Simulation summary

r2SCAN shifted to the HSE06 gap gives Na2Am(CO3)(PO4) in P21/m a real part of the refractive index for E ∥ b at 589 nm of 1.56, a RI at 589 nm (vibration direction 17° from a) of 1.63 and a 589 nm refractive index for polarization 17° off the c-axis of 1.67.
DFT-r2SCAN gives La2HfO5 in Cmcm an atomic volume of 18 Å³/atom.
r2SCAN+rVV10 predicts that PaK8O6 in #148 has a R at λ = 450 nm of 13 %, a R at λ = 550 nm of 7 %, a R at λ = 633 nm of 6 % and a R at λ = 650 nm of 6 %.
DFT-r2SCAN gives MnCr5Ta6 in #71 a manganese site moment of 0.50 μ_B.
DFT-HSE06 predicts that AmCuCsS3 in #63 has a calculated E_g of 0.0 eV.
DFT-r2SCAN gives Ga6PdY in #123 an interband part of Im ε(ω) at a photon energy of 0.5 eV of 102, an interband part of Im ε(ω) at a photon energy of 0.75 eV of 52, an interband part of Im ε(ω) at a photon energy of 1 eV of 36, an interband part of Im ε(ω) at a photon energy of 1.25 eV of 31, an interband part of Im ε(ω) at a photon energy of 1.5 eV of 29 and an interband part of Im ε(ω) at a photon energy of 2 eV of 27.
r2SCAN+rVV10 predicts that LaKTe4 in #125 has a density-of-states mass of conduction electrons of 2.8 m_0, a conduction band effective density of states N_c at 300 K of 1.2e+20 cm⁻³, an energy distance from the lowest conduction band to the next of 0.10 eV, a m_h* of 0.49 m_0, a m_dh* of 0.92 m_0 and a N_V (300 K) of 2.2e+19 cm⁻³.
DFT-r2SCAN gives Ga2Mg2La in #139 an absorption cross section per unit volume of a small sphere in water from 400 to 700 nm of 17 μm²/μm³ and an absorption cross section per unit volume of a small sphere in water from 700 to 1350 nm of 5.0 μm²/μm³.
DFT-r2SCAN predicts that Nb2O14S3 in #33 has a bulk modulus B of 41 GPa.
DFT-r2SCAN gives Lu5Si3C in #193 a calculated E_g of 0.0 eV.
DFT-r2SCAN predicts that Ag3AsSe3 in #161 has a density of 6.29 g/cm³.
DFT-r2SCAN predicts that Zn5Pd4Ca2 in #69 has an elastic constant C11 of 124 GPa, an elastic constant C12 of 57.6 GPa, an elastic constant C13 of 74.5 GPa, an elastic constant C22 of 105 GPa, an elastic constant C23 of 74.7 GPa and an elastic constant C33 of 152 GPa.
DFT-r2SCAN gives AlGaNi2Co2Ti2 in #115 a magnetic moment of 0.5 μ_B/atom.
DFT-r2SCAN gives CoCeSb2 in #129 a cerium site moment of -0.87 μ_B and a cobalt site moment of 1.38 μ_B.
r2SCAN+rVV10 gives MnONH in R3m a N–H nearest-neighbor distance of 1.03 Å, an O–H nearest-neighbor distance of 1.81 Å and a Mn–N nearest-neighbor distance of 1.93 Å.
r2SCAN+U gives CoF2 in Pa-3 a B/G of 2.52, a speed of sound (longitudinal) of 6.26 km s⁻¹, a shear-wave speed c_s of 3.19 km s⁻¹, an average sound speed v_avg of 3.57 km s⁻¹, a T_Debye of 482 K and an amorphous limit of the lattice thermal conductivity of 1.4 W m⁻¹ K⁻¹. In the lab, CoF2 (rutile, P42/mnm) shows a longitudinal speed of sound of 5.916 km/s (298 K, isotropic Hill average from single-crystal elastic constants, ultrasonic pulse), a transverse speed of sound of 2.866 km/s (298 K, isotropic Hill average from single-crystal elastic constants, ultrasonic pulse) and a Debye temperature of 428.1 K (298 K, from elastic constants, from Hill average sound velocities at room temperature, resonance).